[r2SCAN+rVV10] monoclinic CsHgSbTe3 in #9: density = 6.34 g/cm³, energy above competing phases = -15 meV/atom, cohesive energy = 2.48 eV/atom
[r2SCAN+rVV10] cubic Li2CaC in #225: magnetic moment = 0.00 μB per atom
[r2SCAN+rVV10] CsLiHgSe2 in I-4m2: magnetic moment = 0.00 μB per atom
[HSEsol] tetragonal RbLiMgSe2 in #119: computed band gap = 3.45 eV
[r2SCAN meta-GGA] tetragonal BaAu3Ge in #129: formation energy = -0.58 eV per atom
[r2SCAN meta-GGA] trigonal LiMn2TaO6 in #149: volume = 10.7 Å³ per atom
[r2SCAN+D4] monoclinic PH5F4 in #8: density = 1.82 g/cm³
[DFT (PBE)] hexagonal Ta3W2Co3B in #193: magnetic moment = 0.00 μB per atom